First-principles data

According to EAM (force field), Ag3Pt(100) surface [I4/mmm] (8.1-Å-thick slab) has a γ_surf of 1.3 J/m^2.
At the HISS level, AlPd6Ba2Sb(11-20) surface [R-3m] (13.7-Å-thick slab) (remark: doubtful: it includes the strain energy of another functional's geometry) shows a γ_surf of 0.8 J/m^2.